{"formula": "orthorhombic V3O2F5", "sg": "Immm, #71", "case": "at a temperature of 600 K", "xc": "r2SCAN+U", "median speed (heat carriers along the best direction) [km/s]": 2.8, "median lifetime (heat carriers along the best direction) [ps]": 9.2}
{"formula": "hexagonal molybdenum(IV) telluride", "sg": "P-6m2, #187", "case": "at a temperature of 600 K", "xc": "r2SCAN+rVV10", "median speed (heat carriers along the worst direction) [km/s]": 1.2, "median lifetime (heat carriers along the worst direction) [ps]": 54}
{"formula": "TeO3", "sg": "C2/m", "case": "at 600 K", "xc": "r2SCAN+rVV10", "median speed (heat carriers along the best direction) [km/s]": 3.7, "median lifetime (heat carriers along the best direction) [ps]": 15}
{"formula": "rhombohedral BaSi(BO3)2", "sg": "R-3, #148", "case": "at a temperature of 600 K", "xc": "r2SCAN", "median speed (heat carriers along the worst direction) [km/s]": 2.6, "median lifetime (heat carriers along the worst direction) [ps]": 6.9}
{"formula": "luberoite (Pt5Se4)", "case": "at a temperature of 300 K", "xc": "r2SCAN", "median speed (heat carriers along the worst direction) [km/s]": 1.3, "median lifetime (heat carriers along the worst direction) [ps]": 60}
{"formula": "trigonal BaPdRhO6", "sg": "P312, #149", "case": "at a temperature of 300 K", "xc": "r2SCAN", "median speed (heat carriers along the worst direction) [km/s]": 1.7, "median lifetime (heat carriers along the worst direction) [ps]": 11}
{"formula": "monoclinic SnI2O6F2", "sg": "P2_1, #4", "case": "at a temperature of 300 K", "xc": "r2SCAN+rVV10", "median speed (heat carriers along the best direction) [km/s]": 1.8, "median lifetime (heat carriers along the best direction) [ps]": 8.6}
{"formula": "CaV2O6", "sg": "C2/m", "case": "at 300 K", "xc": "r2SCAN", "median speed (heat carriers along the worst direction) [km/s]": 1.8, "median lifetime (heat carriers along the worst direction) [ps]": 2.7}
{"formula": "hexagonal TlV3O6(SeO3)2", "sg": "P6_3, #173", "case": "at a temperature of 600 K", "xc": "r2SCAN+rVV10", "median speed (heat carriers along the best direction) [km/s]": 1.4, "median lifetime (heat carriers along the best direction) [ps]": 0.83}
{"formula": "monoclinic CsSi(P2O7)F", "sg": "P2_1, #4", "case": "at a temperature of 300 K", "xc": "r2SCAN", "median speed (heat carriers along the worst direction) [km/s]": 1.4, "median lifetime (heat carriers along the worst direction) [ps]": 15}
{"formula": "rhombohedral Ag2Mn(BO3)2", "sg": "R-3, #148", "case": "at a temperature of 600 K", "xc": "r2SCAN+U", "median speed (heat carriers along the worst direction) [km/s]": 2.4, "median lifetime (heat carriers along the worst direction) [ps]": 3.4}
{"formula": "IrTe6Br3", "sg": "R-3c", "case": "at 300 K", "xc": "r2SCAN+rVV10", "median speed (heat carriers along the best direction) [km/s]": 1.3, "median lifetime (heat carriers along the best direction) [ps]": 5.7}
{"formula": "monoclinic KNaSi2O5", "sg": "P2_1/c, #14", "case": "at a temperature of 300 K", "xc": "r2SCAN", "median speed (heat carriers along the worst direction) [km/s]": 2.0, "median lifetime (heat carriers along the worst direction) [ps]": 5.1}
{"formula": "monoclinic Ti2O(PO4)2", "sg": "C2/m, #12", "case": "at a temperature of 600 K", "xc": "r2SCAN", "median speed (heat carriers along the best direction) [km/s]": 2.9, "median lifetime (heat carriers along the best direction) [ps]": 0.94}
{"formula": "trigonal BaFeRhO6", "sg": "P312, #149", "case": "at a temperature of 300 K", "xc": "r2SCAN+U", "median speed (heat carriers along the worst direction) [km/s]": 1.8, "median lifetime (heat carriers along the worst direction) [ps]": 13}
{"formula": "orthorhombic RbBe2PH2", "sg": "Cmcm, #63", "case": "at a temperature of 600 K", "xc": "r2SCAN", "median speed (heat carriers along the worst direction) [km/s]": 1.9, "median lifetime (heat carriers along the worst direction) [ps]": 10}
{"formula": "tetragonal Ba2InO3Br", "sg": "P4/nmm, #129", "case": "at a temperature of 300 K", "xc": "r2SCAN", "median speed (heat carriers along the worst direction) [km/s]": 1.2, "median lifetime (heat carriers along the worst direction) [ps]": 15}
{"formula": "monoclinic Mg3PtO2(BO3)2", "sg": "C2/m, #12", "case": "at a temperature of 300 K", "xc": "r2SCAN", "median speed (heat carriers along the worst direction) [km/s]": 2.8, "median lifetime (heat carriers along the worst direction) [ps]": 31}
{"formula": "trigonal SrSiTeO6", "sg": "P312, #149", "case": "at a temperature of 300 K", "xc": "r2SCAN", "median speed (heat carriers along the best direction) [km/s]": 2.6, "median lifetime (heat carriers along the best direction) [ps]": 11}
{"formula": "MnSbSe4", "sg": "P2/m", "case": "at 300 K", "xc": "r2SCAN+rVV10", "median speed (heat carriers along the worst direction) [km/s]": 1.0, "median lifetime (heat carriers along the worst direction) [ps]": 40}
{"formula": "orthorhombic bismuth selenide chloride", "sg": "Pnma, #62", "case": "at a temperature of 300 K", "xc": "r2SCAN+rVV10", "median speed (heat carriers along the worst direction) [km/s]": 0.93, "median lifetime (heat carriers along the worst direction) [ps]": 15}
{"formula": "KNiIO6", "sg": "P312", "case": "at 600 K", "xc": "r2SCAN", "median speed (heat carriers along the worst direction) [km/s]": 1.8, "median lifetime (heat carriers along the worst direction) [ps]": 6.0}
{"formula": "orthorhombic AlCrS3", "sg": "Pnma, #62", "case": "at a temperature of 600 K", "xc": "r2SCAN", "median speed (heat carriers along the best direction) [km/s]": 2.7, "median lifetime (heat carriers along the best direction) [ps]": 9.6}
{"formula": "monoclinic KSb2", "sg": "C2/m, #12", "case": "at a temperature of 300 K", "xc": "r2SCAN+rVV10", "median speed (heat carriers along the best direction) [km/s]": 1.3, "median lifetime (heat carriers along the best direction) [ps]": 5.9}